Computed values

Crystal & Symmetry & System & Theory & Remark & Result \\
\hline
SbAs3P12 & R3m & - & HSE06+D3(BJ) & - & DOS within ~0.4 eV of EF 0.133 states/eV per atom \\
BaAgO2 & P4/mmm & - & PBEsol & - & DOS within ~0.4 eV of EF 0.230 states/eV per atom \\
VSiC2 & P3m1 & Bi_Si center (site 2 of 3), substitution level 1/12 & r2SCAN & - & DOS within ~0.4 eV of EF 0.359 states/eV per atom \\
Co5Ni2Ga & Amm2 & - & SOGGA11 & - & DOS within ~0.4 eV of EF 1.184 states/eV per atom; electron spin polarization in an energy window around EF -50.18 %; largest atomic spin magnetic moment 1.592 Bohr magnetons \\
Sn5Te6 & C2/m & - & rVV10 & - & DOS within ~0.4 eV of EF 0.529 states/eV per atom \\
Hf3Ni2Ge3 & Cmcm & Zr_Hf center (9-fold site), doped with 16.7% zirconium & PBEsol & - & DOS within ~0.4 eV of EF 0.544 states/eV per atom \\
Ca2Zn4Ga3Al & P-4m2 & - & HSE06 & - & DOS within ~0.4 eV of EF 0.286 states/eV per atom \\
CrIrPt2 & P4/mmm & Cu_Pt center, substitution level 1/16 & GAM & - & DOS within ~0.4 eV of EF 1.118 states/eV per atom; electron spin polarization in an energy window around EF 47.78 %; total magnetization of the cell 18.94 Bohr magnetons; largest atomic spin magnetic moment 2.813 Bohr magnetons \\
Zr4NiSn & P4/mcc & Pb_Sn center, substitution level 1/4 & r2SCAN & - & DOS within ~0.4 eV of EF 1.105 states/eV per atom \\
NiB2VO6 & R-3 & Cr_Ni center, substitution level 1/4 & PBEsol & not the ground state & DOS within ~0.4 eV of EF 0.365 states/eV per atom; electron spin polarization in an energy window around EF 77.27 %; total magnetization of the cell 13.99 Bohr magnetons; largest atomic spin magnetic moment 2.556 Bohr magnetons \\
TiTaSe4 & C2/m & - & r2SCAN & - & DOS within ~0.4 eV of EF 0.368 states/eV per atom \\
chi-WCo3 & - & Si_Co center, substitution level 1/18 & r2SCAN & - & DOS within ~0.4 eV of EF 0.623 states/eV per atom; electron spin polarization in an energy window around EF 11.83 %; total magnetization of the cell 8.706 Bohr magnetons; largest atomic spin magnetic moment 1.033 Bohr magnetons \\